First-principles data

* aqueous [RuF(OH)2(H2O)3], octahedral, doublet: B3LYP-D4/C-PCM with 12 explicit outer waters Ru–F bond length (avg.) 2.077 Å, average Ru–O distance to the hydroxo ligands 1.979 Å, mean Ru–O(aqua) distance 2.115 Å, count of donated hydrogen bonds to outer-sphere water 8, number of H-bonds accepted by the solute from the outer waters 5
* [RuOF3(OH)(H2O)](aq), octahedral, S = 0: B3LYP-D4/C-PCM with 12 explicit outer waters (remark: a closed shell was kept, though an open one is lower) Ru–F bond length (avg.) 1.930 Å, mean distance from ruthenium to its oxo oxygen atoms 1.626 Å, average Ru–O distance to the hydroxo ligands 1.836 Å, mean Ru–O(aqua) distance 2.148 Å, count of donated hydrogen bonds to outer-sphere water 3, number of H-bonds accepted by the solute from the outer waters 2